Crystal & Symmetry & System & Method & Result \\
\hline
Al3 In1 P1 Sb3 & R3m & uniaxial strain ε = -2% along [11-20] & r²SCAN & total energy per atom referenced to zero strain 3.194 meV atom⁻¹; axial stress under uniaxial loading (tensile positive) -1.813 GPa \\
Be2 Cd2 S3 Se1 & R3m & - & PET-OMat-S+D3(BJ) (machine-learned potential) & Voigt–Reuss–Hill shear modulus 24.84 GPa; aggregate Young's modulus Y (VRH) 66.37 GPa; elastic stiffness constant C$_{11}$ 96.44 GPa; elastic stiffness constant C$_{12}$ 43.74 GPa; elastic stiffness constant C$_{13}$ 45.55 GPa; elastic stiffness constant C$_{33}$ 158.9 GPa \\